Computed values

α-Ge3N4(10-10) on top of rhombohedral KErTe2(10-11) was studied in r2SCAN+rVV10, where its work of separation (WoS) equals 0.909 J/m^2, its smallest cross-interface atomic separation equals 2.26 Å and its dipole potential step across the interface equals 1.46 eV. P42/mnm CoGa3(111) on Cmce Ga(100) was studied in r2SCAN+rVV10, where its work of separation (WoS) equals 1.60 J/m^2, its smallest cross-interface atomic separation equals 2.47 Å and its Φ(CoGa3) − Φ(Ga) equals 0.177 eV. fcc Pt(111) on top of trigonal Ta2C(01-11) was studied in r2SCAN+rVV10, where its work of separation (WoS) equals 4.62 J/m^2, its smallest cross-interface atomic separation equals 2.25 Å and its Φ(Pt) − Φ(Ta2C) equals 1.29 eV. tetragonal Cu2CdGeSe4(001) on top of hexagonal MoSe2(0001) was studied in r2SCAN+rVV10, where its work of separation (WoS) equals 0.343 J/m^2, its smallest cross-interface atomic separation equals 2.54 Å and its dipole potential step across the interface equals 0.292 eV. cubic ZrMo2(110) on top of monoclinic YNbO4(010) was studied in r2SCAN+rVV10 (remark: this method failed a lab check: work of separation), where its work of separation (WoS) equals 1.96 J/m^2. Within r2SCAN+rVV10, δ-NbN(100) on top of trirutile MgSb2O6(100) (remark: this method failed a lab check: work of separation) is found to have a work of separation (WoS) of 2.85 J/m^2. Within r2SCAN+rVV10, hexagonal NbSi2(0001) on top of fcc Pb(100) is found to have a work of separation (WoS) of 1.79 J/m^2, a smallest cross-interface atomic separation of 2.75 Å and a Φ(NbSi2) − Φ(Pb) of 0.395 eV. Within r2SCAN+rVV10, monoclinic Pb2O3(10-1) on top of monoclinic La2Si2O7(001) is found to have a work of separation (WoS) of 1.33 J/m^2, a smallest cross-interface atomic separation of 2.33 Å and a dipole potential step across the interface of 0.342 eV. Within r2SCAN+rVV10, R-3m PtCoO2(01-12) on Pm-3m BaNbO3(110) is found to have a work of separation (WoS) of 1.55 J/m^2, a smallest cross-interface atomic separation of 1.86 Å and a Φ(PtCoO2) − Φ(BaNbO3) of 1.93 eV. Within r2SCAN+rVV10, orthorhombic Ag3Sn(001) on top of X1-La2SiO5(10-1) (remark: this method failed a lab check: work of separation) is found to have a work of separation (WoS) of 0.669 J/m^2. Within r2SCAN+rVV10, cubic RuAl(111) on top of hexagonal Ru(0001) is found to have a work of separation (WoS) of 4.64 J/m^2, a smallest cross-interface atomic separation of 2.46 Å and a Φ(RuAl) − Φ(Ru) of -0.764 eV. Within r2SCAN+rVV10, rutile RuO2(101) on top of tetragonal MgF2(101), fit 2 (remark: this method failed a lab check: work of separation) is found to have a work of separation (WoS) of 2.08 J/m^2. tetragonal Ta3B2(100) on top of cubic TiN(100) was studied in r2SCAN+rVV10, where its work of separation (WoS) equals 2.75 J/m^2, its smallest cross-interface atomic separation equals 2.17 Å and its Φ(Ta3B2) − Φ(TiN) equals 0.909 eV. P4/mbm Ta3B2(100) on P63/mmc LaSeF(10-10) was studied in r2SCAN+rVV10 (remark: this method failed a lab check: work of separation), where its work of separation (WoS) equals 1.10 J/m^2. Within r2SCAN+rVV10, cubic KBr(100) on top of orthorhombic Rb2P3(001) is found to have a work of separation (WoS) of 0.166 J/m^2, a smallest cross-interface atomic separation of 3.57 Å and a dipole potential step across the interface of 0.196 eV. Within r2SCAN+rVV10, tetragonal FeF2(101) on top of tetragonal MgF2(101) is found to have a work of separation (WoS) of 1.72 J/m^2, a smallest cross-interface atomic separation of 1.99 Å and a dipole potential step across the interface of 0.0660 eV.